Computed values

r2SCAN+rVV10 predicts that SrBa2Te3 (P-3m1, #164) has an average phonon frequency of the Ba atoms of 83 cm-1, an average phonon frequency of the Sr atoms of 101 cm-1 and an average phonon frequency of the Te atoms of 85 cm-1.
r2SCAN+rVV10 gives PdK2Se2 (Immm, #71) an average phonon frequency of the K atoms of 115 cm-1, an average phonon frequency of the Pd atoms of 146 cm-1 and an average phonon frequency of the Se atoms of 137 cm-1.
DFT (r2SCAN) predicts that SnBiO2F (P21/m, #11) has an average phonon frequency of the Bi atoms of 101 cm-1, an average phonon frequency of the Sn atoms of 136 cm-1, an average phonon frequency of the O atoms of 387 cm-1 and an average phonon frequency of the F atoms of 228 cm-1.
DFT (r2SCAN) predicts that Pt2MgBa3O9 (P63/mmc, #194) has an average phonon frequency of the Ba atoms of 94 cm-1, an average phonon frequency of the Mg atoms of 298 cm-1, an average phonon frequency of the Pt atoms of 193 cm-1 and an average phonon frequency of the O atoms of 387 cm-1.
DFT (r2SCAN) gives ScCoSr2PO3 (P4/nmm, #129) an average phonon frequency of the Sr atoms of 131 cm-1, an average phonon frequency of the Co atoms of 194 cm-1, an average phonon frequency of the Sc atoms of 331 cm-1, an average phonon frequency of the P atoms of 287 cm-1 and an average phonon frequency of the O atoms of 366 cm-1.
r2SCAN+U predicts that NiCuF6 (R-3, #148) has an average phonon frequency of the Cu atoms of 282 cm-1, an average phonon frequency of the Ni atoms of 286 cm-1 and an average phonon frequency of the F atoms of 316 cm-1.
DFT (r2SCAN) predicts that AgKO (I4/mmm, #139) has an average phonon frequency of the K atoms of 134 cm-1, an average phonon frequency of the Ag atoms of 114 cm-1 and an average phonon frequency of the O atoms of 371 cm-1.
DFT (r2SCAN) gives V2Mg3O8 (R-3m, #166) an average phonon frequency of the Mg atoms of 309 cm-1, an average phonon frequency of the V atoms of 417 cm-1 and an average phonon frequency of the O atoms of 463 cm-1.
r2SCAN+U gives Cr2Sr3O6 (I4/mmm, #139) a mean vibrational frequency of 300 cm-1, a first-moment Debye temperature of 575 K, a maximum phonon gap of 12 cm-1, a zero-point energy correction of 55.7 meV atom⁻¹ and a heat capacity per unit mass at constant volume and 298 K of 0.487 J g⁻¹ K⁻¹.
DFT (r2SCAN) predicts that TaSr6O8 (Fm-3m, #225) has an average phonon frequency of the Sr atoms of 130 cm-1, an average phonon frequency of the Ta atoms of 166 cm-1 and an average phonon frequency of the O atoms of 339 cm-1.
r2SCAN+U+rVV10 gives Mn3CoO8 (R-3m, #166) an average phonon frequency of the Co atoms of 340 cm-1, an average phonon frequency of the Mn atoms of 336 cm-1 and an average phonon frequency of the O atoms of 501 cm-1.
DFT (r2SCAN) gives AlB2-type ScB2 an average phonon frequency of the Sc atoms of 280 cm-1 and an average phonon frequency of the B atoms of 592 cm-1.
DFT (r2SCAN) gives AgO (P21/c) an average phonon frequency of the Ag atoms of 142 cm-1 and an average phonon frequency of the O atoms of 402 cm-1.
DFT (r2SCAN) gives pyrochlore Ti2Tm2O7 an average phonon frequency of the Tm atoms of 104 cm-1, an average phonon frequency of the Ti atoms of 281 cm-1 and an average phonon frequency of the O atoms of 427 cm-1.
r2SCAN+U predicts that NiMnO2(OH) (Cmc21) has an average phonon frequency of the Ni atoms of 232 cm-1, an average phonon frequency of the Mn atoms of 281 cm-1, an average phonon frequency of the O atoms of 457 cm-1 and an average phonon frequency of the H atoms of 1658 cm-1.
DFT (r2SCAN) predicts that BiY3O7 (P-1, #2) has an average phonon frequency of the Y atoms of 183 cm-1, an average phonon frequency of the Bi atoms of 164 cm-1 and an average phonon frequency of the O atoms of 402 cm-1.
r2SCAN+rVV10 predicts that GeSi2Se6 (C2/c) has an average phonon frequency of the Ge atoms of 195 cm-1, an average phonon frequency of the Si atoms of 358 cm-1 and an average phonon frequency of the Se atoms of 140 cm-1.
DFT (r2SCAN) predicts that Al2EuS4 (Cccm, #66) has an average phonon frequency of the Eu atoms of 75 cm-1, an average phonon frequency of the Al atoms of 333 cm-1 and an average phonon frequency of the S atoms of 249 cm-1.
r2SCAN+rVV10 predicts that monoclinic SnCsCl3 has an average phonon frequency of the Cs atoms of 55 cm-1, an average phonon frequency of the Sn atoms of 97 cm-1 and an average phonon frequency of the Cl atoms of 135 cm-1.
DFT (r2SCAN) predicts that Cu2ZnSnS4 (P-42c) has an average phonon frequency of the Cu atoms of 114 cm-1, an average phonon frequency of the Zn atoms of 144 cm-1, an average phonon frequency of the Sn atoms of 141 cm-1 and an average phonon frequency of the S atoms of 267 cm-1.
DFT (r2SCAN) gives B4C (Cm, #8) an average phonon frequency of the B atoms of 740 cm-1 and an average phonon frequency of the C atoms of 792 cm-1.
r2SCAN+rVV10 gives Cd4Te2SeS (I-42m) an average phonon frequency of the Cd atoms of 96 cm-1, an average phonon frequency of the Te atoms of 111 cm-1, an average phonon frequency of the Se atoms of 141 cm-1 and an average phonon frequency of the S atoms of 236 cm-1.
r2SCAN+rVV10 gives In2GeTe (I-42d) a mean vibrational frequency of 123 cm-1, a first-moment Debye temperature of 236 K, a maximum phonon gap of 32 cm-1, a zero-point energy correction of 22.9 meV atom⁻¹ and a heat capacity per unit mass at constant volume and 298 K of 0.224 J g⁻¹ K⁻¹.
DFT (r2SCAN) gives TlCsO2 (R-3m, #166) an average phonon frequency of the Cs atoms of 85 cm-1, an average phonon frequency of the Tl atoms of 99 cm-1 and an average phonon frequency of the O atoms of 299 cm-1.
DFT (r2SCAN) predicts that wurtz-kesterite SnZnLi2S4 has an average phonon frequency of the Li atoms of 329 cm-1, an average phonon frequency of the Zn atoms of 144 cm-1, an average phonon frequency of the Sn atoms of 147 cm-1 and an average phonon frequency of the S atoms of 240 cm-1.
DFT (r2SCAN) predicts that WC-type ZrTe has an average phonon frequency of the Zr atoms of 165 cm-1 and an average phonon frequency of the Te atoms of 139 cm-1.
DFT (r2SCAN) predicts that Au2Al (Pnma) has an average phonon frequency of the Au atoms of 81 cm-1 and an average phonon frequency of the Al atoms of 217 cm-1.
DFT (r2SCAN) gives Ag6SiF12 (R-3) a mean vibrational frequency of 225 cm-1, a first-moment Debye temperature of 431 K, a maximum phonon gap of 175 cm-1, a zero-point energy correction of 41.8 meV atom⁻¹ and a heat capacity per unit mass at constant volume and 298 K of 0.459 J g⁻¹ K⁻¹.
DFT (r2SCAN) gives SnEu (Cmcm, #63) an average phonon frequency of the Eu atoms of 77 cm-1 and an average phonon frequency of the Sn atoms of 101 cm-1.
r2SCAN+U predicts that kieserite-type CoSO4·H2O has an average phonon frequency of the Co atoms of 202 cm-1, an average phonon frequency of the H atoms of 1699 cm-1, an average phonon frequency of the S atoms of 686 cm-1 and an average phonon frequency of the O atoms of 503 cm-1.
DFT (r2SCAN) gives BeZnSe2 (I-42d, #122) an average phonon frequency of the Zn atoms of 152 cm-1, an average phonon frequency of the Be atoms of 456 cm-1 and an average phonon frequency of the Se atoms of 167 cm-1.
DFT (r2SCAN) gives IrScO4 (P21/c, #14) a mean vibrational frequency of 380 cm-1, a first-moment Debye temperature of 729 K, a maximum phonon gap of 8 cm-1, a zero-point energy correction of 70.7 meV atom⁻¹ and a heat capacity per unit mass at constant volume and 298 K of 0.370 J g⁻¹ K⁻¹.